As2MgO8Sn (space group C2/m) by r²SCAN => EFG Vzz (As) -8.87 ×10²¹ V/m², EFG asymmetry parameter η at the As site 0.04, absolute value of eQV_zz/h at the arsenic nucleus 66.7 MHz, highest ν_NQR(As) 33.4 MHz